compound & symmetry & system & theory & remark & result \\
\hline
polar o-phase (Pca21) HfO2 containing uncompensated O vacancies at a site concentration of 3.12% & - & (111) film, +2% biaxial strain, Hf32O62 supercell, uniform switching with O crossing the cation planes via Pbcm & DFT-r2SCAN & the same calculation in r2SCAN+rVV10 missed its lab check; real films switch at far lower fields & intrinsic coercive field from the path's steepest slope (forward) 18.0 MV/cm; intrinsic coercive field from the path's steepest slope (backward) 18.0 MV/cm \\
amorphous In-Ga-Zn oxide (In:Ga:Zn = 1:3:2) & - & O atom (bonded to 2 Ga and 1 Zn; 3.43 Å from the defect) at an O vacancy holding one H (charge +1; as H on metal; the missing O was bonded to 2 In and 1 Ga; nearest metals In at 1.9 Å, In at 2.1 Å, Ga at 2.8 Å, Zn at 3.3 Å and Ga at 3.4 Å) & DFT-r2SCAN & not checked against measurements; a learned potential made the glass; without the cell's charged background, about 0.2 eV higher per unit of positive charge; with the core hole its sign may differ & initial-state O 1s binding-energy shift (relative to its element's mean in the defect-free film) 0.09 eV; initial-state O 1s binding-energy shift (relative to the same atom without the defect) 0.04 eV \\
CoSi & P213 & free-standing (111) slab, 0.76 nm thick,, asymmetric 12-layer slab, Co-terminated top cut 0.71 Å above the underlying Si layer, ordered H adlayer of 3 atoms nm⁻² on top, 300 K, transport direction [1-21] & RPBE on rescaled r²SCAN geometries & not checked against measurements; functionals differ widely on its moments & ballistic conductance per width (Fermi level shifted by -0.2 eV) 1.59 G₀/nm; ballistic conductance per width (Fermi level shifted by -0.1 eV) 2.12 G₀/nm; ballistic conductance per width (Fermi level shifted by +0.1 eV) 2.58 G₀/nm; ballistic conductance per width (Fermi level shifted by +0.2 eV) 1.61 G₀/nm \\
interstitial H close to the interface of a nitrided SiO2 layer on 4H-SiC(11-20) & - & 4.9 Å from interface 2 in a-SiO2, bonded to 1 O for q = +1 and to 1 Si for q = -1 & TASK & one site in one model; its depth differs with its charge; the same calculation in HSE06 missed its lab check & transition level above valence band of 4H-SiC (+1/-1) 1.77 eV \\
wurtzite GaN & P63mc & Zn on Ga's site next to Zn on Ga's site, charge 0, spin 1, about Cs symmetry, nucleus: Ga with 4 N at 1.92 to 1.96 Å, 3.83 Å from the atom with the most spin & DD-PBE0 on HSE06 geometries & probably depends on the cell's size & quadrupole coupling eQVzz/h of ⁶⁹Ga -10.5 MHz; net spin on the atom (in its Voronoi cell) -0.003 electrons \\
GaAs & F-43m & Si_Ga substitutional defect in the Ga core of a 60° full dislocation, Burgers vector 1/2⟨110⟩, line along ⟨110⟩, glide plane (111), core structure: glide set, with a 5/7 ring and a single period, one defect per 16.0 Å of line & DFT-r2SCAN & - & distance from Si to its nearest atom (in the bulk, charge +1) 2.40 Å; Löwdin charge of Si (in the bulk, charge +1) 0.38 e \\
OH_ads → H_ads + O_ads on O-precovered Ru(10-15), with 8.9 × 10^14 O atoms/cm² already on the surface & - & lateral cell area: 1.35 nm² & RPBE//rev-vdW-DF2 & the layer rearranges into a higher form than its reference, and a lower one may exist; the barrier may be too high, as the path starts above the reactants' lowest state; the search may have missed a lower arrangement of the layer & reverse activation barrier from the separately adsorbed products 0.63 eV \\
monolayer of MoS2, then modified (added O: 8.6 per nm²) & - & recoil ejection of SO from the surface, kick along the outward normal to the group SO as a whole, which has 2 S-O bonds to the surface and whose S lies 3.25 Å below the highest atom, 1.40 nm² cell at 0 K, one trajectory after a recoil of 3.075 eV, the departing fragment being the kicked atoms with any ligands that hung on them, less any that have broken away & r²SCAN molecular dynamics & may be off, as the trajectory didn't conserve energy well & rise of the departing fragment (at 15.52 fs) 0.52 Å; rise of the departing fragment (at 33.97 fs) 1.06 Å; rise of the departing fragment (at 53.7 fs) 1.57 Å; rise of the departing fragment (at 74.37 fs) 2.07 Å; rise of the departing fragment (at 95.37 fs) 2.56 Å; rise of the departing fragment (at 119.37 fs) 3.04 Å \\
monoclinic ZrO2 & P21/c & substitutional nitrogen on the oxygen site paired with substitutional nitrogen on the oxygen site, charge +1, spin 1/2, on the O site with 3 Zr at a mean 2.09 Å and the O site with 3 Zr at a mean 2.09 Å, about C1 symmetry, nucleus: Zr with 6 O at 2.09 to 2.27 Å and 1 N at 2.22 Å, 3.03 Å from the atom with the most spin & DD-PBE0 on HSE06 geometries & - & quadrupole coupling eQVzz/h of ⁹¹Zr -28.9 MHz; net spin on the atom (in its Voronoi cell) 0.038 electrons \\
Mo-doped Zn2SnO4 (P4122), 6.25% Mo_Zn, 1.5×10²¹ cm⁻³ & - & r2SCAN cell dimensions of the dopant-free crystal, periodic neutral dopants on 6-coordinate sites with O ligands, spin-orbit effects excluded & LAK on r²SCAN geometries & the same calculation in HSE06 missed its lab check & calculated change in the band gap on doping (between the host-like band edges) 0.094 eV \\
In-Ga-Zn oxide (amorphous, 3:2:1 metal atomic ratio) & - & In atom (bonded to 6 O at 2.13 to 2.28 Å), defect-free quenched configuration #3 & LAK on r²SCAN geometries & such values missed their lab check, which had only other elements; a learned potential made the glass & quadrupole coupling C_Q of ¹¹⁵In -105 MHz \\
monoclinic Ga2O3 & - & substitutional vanadium on the gallium site, q = +2 defect at the Ga(oct) position & DFT-r2SCAN & - & distance from V to O (the 2 nearest O) 1.76 Å; stretching force constant between V and O (the 2 nearest O) 16.5 eV/Å²; distance from V to O (the 3rd nearest O) 1.87 Å; stretching force constant between V and O (the 3rd nearest O) 7.1 eV/Å²; distance from V to O (the 4th nearest O) 1.93 Å; stretching force constant between V and O (the 4th nearest O) 4.2 eV/Å² \\
β-SiC & - & carbon-on-silicon antisite paired with a missing silicon atom, 3C polytype, charge -1, Cs symmetry, local vibrational mode: the highest of 3, mostly of atoms other than the defect's C, in a phonon gap & HSE06 at r²SCAN's lattice & its lab check passed, but had no case like this & harmonic wavenumber 724 cm-1 \\
TiSi2 & P6222 & C40, tension ∥ [0001], all other σij = 0 & DFT-r2SCAN & - & distance between the Si-Si neighbours that the load stretches most (at 0% tensile strain) 2.552 Å; distance between the Si-Si neighbours that the load stretches most (at 1% tensile strain) 2.570 Å; distance between the Si-Si neighbours that the load stretches most (at 2.5% tensile strain) 2.598 Å; distance between the Si-Si neighbours that the load stretches most (at 5% tensile strain) 2.645 Å; distance between the Si-Si neighbours that the load stretches most (at 7.5% tensile strain) 2.692 Å; distance between the Si-Si neighbours that the load stretches most (at 10% tensile strain) 2.739 Å \\
the reaction Ta(NH2)Cp2* → TaCp2(NH)* + H* on N-terminated ε-TaN(10-11) & - & - & harmonic transition-state theory on RPBE//rev-vdW-DF2 & - & log10 of the forward rate constant in s⁻¹ (200 °C) 2.3; log10 of the forward rate constant in s⁻¹ (300 °C) 4.4; log10 of the forward rate constant in s⁻¹ (400 °C) 5.8; log10 of the backward rate constant in s⁻¹ (300 °C, per site at unit coverages) -3.8 \\
rutile SnO2 & - & substitutional molybdenum on the tin site, charge +1, spin 1/2, about D2h symmetry, nucleus: O with 3 Sn at 2.06 to 2.07 Å, 4.97 Å from the atom with the most spin, mean of 4 alike & DFT-HSE06 & - & principal ¹⁷O hyperfine value (smallest in size) -0.21 MHz; principal ¹⁷O hyperfine value (middle in size) -0.26 MHz; principal ¹⁷O hyperfine value (largest in size) -0.96 MHz; core-polarization part of the isotropic ¹⁷O hyperfine coupling 0.10 MHz \\
gaseous LaCl2(OEt) & - & name: dichloro(ethoxo)lanthanum & ωB97X-D3(BJ) & - & zero-point energy 1.954 eV \\
In-Ga-Zn oxide (amorphous, 2:1:1 metal atomic ratio) & - & O atom (bonded to 3 In and 1 Ga; 3.38 Å from the defect) at an O vacancy holding one H (charge -1; as H on metal; the missing O was bonded to 3 In and 1 Zn; nearest metals Zn at 1.7 Å, In at 1.9 Å, In at 2.0 Å, In at 2.4 Å and Ga at 3.7 Å) & DFT-r2SCAN & not checked against measurements; a learned potential made the glass; it may ionize in a larger cell; metals trap two of the electrons, and in HSE06 such forms are almost never as stable as charge +1; without the cell's charged background, about 0.2 eV higher per unit of positive charge; with the core hole its sign may differ & initial-state O 1s binding-energy shift (relative to its element's mean in the defect-free film) 0.11 eV; initial-state O 1s binding-energy shift (relative to the same atom without the defect) -0.11 eV \\
In-Ga-Zn oxide (amorphous, 1:4:1 metal atomic ratio) & - & O atom (neighbours Ga at 1.89 Å (which has 4 O), In at 2.11 Å (5 O), Ga at 2.16 Å (5 O), In at 2.21 Å (6 O)), no defects, quench #2, broadening = 1 eV, energy calibrated to expt. ZnO peak & r²SCAN with half a core hole & such values missed their lab check; a learned potential made the glass & onset of the O K-edge absorption (where the cross-section reaches 0.25 Mb) 532.28 eV; centroid of the O K-edge absorption (over 528 to 548 eV) 539.12 eV; peak energy of the O K-edge absorption (1st of 3 peaks) 534.7 eV; peak energy of the O K-edge absorption (2nd of 3 peaks) 537.3 eV; peak energy of the O K-edge absorption (3rd of 3 peaks) 546.5 eV \\
reaction Ru(CH3NC(CH3)NCH2)(Me-amd)* → Ru(Me-amd)* + CH3NC(CH3)NCH2* on Al/Ru-terminated RuAl(110) & - & Me-amd: N,N'-dimethylacetamidinate & rev-vdW-DF2 & the barrier may be too low, as DFT didn't follow the whole path; the barrier may be far too high, as the path may not begin at the reactant's lowest pose & Ru-N distance in the transition state (breaking bond) 3.08 Å; magnitude of the transition state's imaginary frequency (rigid slab) 50 cm-1; net Bader charge on the adsorbate in the transition state -1.61 e; zero-point correction to the forward barrier -0.05 eV \\
pristine Pt(111) & - & C atom (in CH3; bonded to 3 H, and to Pt of the surface; one of 3 alike) of the adsorbed product of the step AlMe2* → AlMe* + Me* (earlier: AlMe3 monomer dissociates at its bond to Me), coverage 0.94 × 10¹⁴ cm⁻² & RPBE ΔSCF on r²SCAN+rVV10 geometries & not checked against measurements; one Me had left the Al atom beforehand, which the equation doesn't show; the program warned about the relaxation's electronic state; the product may have lower forms & core-level C 1s binding-energy shift (relative to C bonded to 3 H and Al in gaseous AlMe3, after adding the adsorbate-free surface's work function) -0.94 eV \\
hexagonal La2O3 & - & substitutional fluorine on the oxygen site paired with a missing lanthanum atom, charge -3, spin 1/2, on the O site with 4 La at a mean 2.39 Å, about Cs symmetry, nucleus: La with 7 O at 2.31 to 2.72 Å, 3.96 Å from the atom with the most spin, mean of 2 alike & r²SCAN on HSE06 geometries & - & net spin on the atom (in its Voronoi cell) 0.006 electrons \\
fluorinated w-ZnO(10-10) (11.9 F/nm²) & - & ligand transfer F* + Al(NMe2)3 → NMe2* + AlF(NMe2)2, which hands NMe2 to a top Zn atom (originally bonded to 4 F and 1 O), A = 1.34 nm² per surface cell & r²SCAN+rVV10 & not checked against measurements; the surface is metastable, as it has a lower form & reaction energy (from the separated reactants to the separated products) -1.08 eV; reaction energy (from the separated reactants to the separated products, in the surface's lowest form found) -1.22 eV \\
InAlP2 & P-4m2 & hydrogen at an interstitial site & DFT-HSE06 & - & distance from the H atom to its nearest neighbour, P (charge +1) 1.44 Å; distance from the H atom to its nearest neighbour, Al (charge -1) 1.85 Å \\
Ge(100)-(2×1), with one OH and one H on each dimer, and every OH on the same side of the row & - & Hf atom (in Cl3Hf; bonded to 3 Cl, and to 2 O of the surface) of reacted HfCl4 (split into Cl3HHfO (with OH from the slab, on O) and Cl (on Ge)), coverage 0.78 per nm² & r²SCAN on r²SCAN+rVV10 geometries & other products may be lower; less sure, as electrons probably drifted into a level that the hole pulls down & Bader charge of Hf (with the core hole, counting its charge) 2.50 e; adsorbate's gain of Bader electrons with the core hole (which overstates the charge transfer) 0.37 \\
polar orthorhombic (Pca21) Hf0.5Zr0.5O2 with Sr on 3.12% of the cation sites and compensating vacancies on 1.56% of the O sites & - & -2% biaxially strained (111) film, disorder represented by a single Zr16Hf15SrO63 SQS, concerted polarization flip, polar and spacer layers exchanging roles & DFT-PBEsol & not checked against measurements & switching barrier 43.9 meV per formula unit; energy of the reversed state relative to the start, with the dopants left in place 29.9 meV per formula unit; spontaneous polarization (half the charge switched along c) 51.4 μC/cm² \\
gas-phase formation of ZrH3Cl and HCl from ZrH2Cl2 and H2 by protonolysis & - & - & collision-limit rate theory on ωB97M-V//ωB97X-D3(BJ) & this method missed its lab check on rates; no saddle was found, and the real rate may be far lower & log10 of an upper bound on the rate constant in cm³ molecule⁻¹ s⁻¹ (100 °C, high-pressure limit) -36.9; log10 of an upper bound on the rate constant in cm³ molecule⁻¹ s⁻¹ (200 °C, high-pressure limit) -30.8; log10 of an upper bound on the rate constant in cm³ molecule⁻¹ s⁻¹ (300 °C, high-pressure limit) -26.9; log10 of an upper bound on the rate constant in cm³ molecule⁻¹ s⁻¹ (400 °C, high-pressure limit) -24.1 \\
reaction SiH(SiH3)2-SiH3 + HF2⁻ (Si-Si cleavage, aqueous, Si cluster model) & - & 6 additional explicit H₂O, etchant at 1 mol L⁻¹, associative reaction path & ωB97M-V/SMD//B3LYP-D4 & this method missed its lab check; no saddle was found, so a constrained structure stands in for it & Gibbs energy of the second transition state relative to the separated reactants (Si-Si breaks, 25 °C) 123.8 kJ/mol \\
GaMe3 adsorbed on hydroxylated α-Al2O3(0001), with 5.1 terminal OH and 5.1 bridging OH per nm² & - & molecularly adsorbed at 0.73 per nm² & r²SCAN+rVV10 & - & shortest bond from adsorbate Ga to surface O 2.10 Å; largest change in Ga-C bond length on adsorption 0.029 Å \\
CH2OH* → HCHO* + H* on Rh(100) & - & - & r²SCAN+rVV10//rev-vdW-DF2 & the same calculation in rev-vdW-DF2 missed its lab check & activation barrier from the adsorbed reactant 0.63 eV \\
gaseous Hf(C14H25N2)2(NMe2)2 (C14H25N2 has SMILES CC(=NC1CCCCC1)[N-]C1CCCCC1) & - & from the solid, SG P21/c, 4 formula units in the primitive cell, packing transferred from the Zr analogue (hypothetical) & rev-vdW-DF2 & - & dipole moment 2.52 D; mean Hf-N bond length 2.206 Å \\
wet-etch step in which aqueous HF2⁻ breaks the In-N bond of the InN cluster model InCl2(H2O)-NHIn(OH)2(H2O) & - & explicit solvation by 3 further H2O, 1 mol dm⁻³ etchant, mechanism in which the metal first coordinates the new ligand & ωB97M-V/C-PCM//B3LYP-D4 & this method missed its lab check; the change with temperature is unreliable; the metal has fewer neighbors than in many solids, so may react far more easily than its film; the metal may hold too few waters; ωB97M-V's barriers on metals are below measured ones; forms with a further bridge, which can be much lower, were left out & log10 of the Eyring rate per bond in s⁻¹ (80 °C, 1 mol/L of etchant) 2.0 \\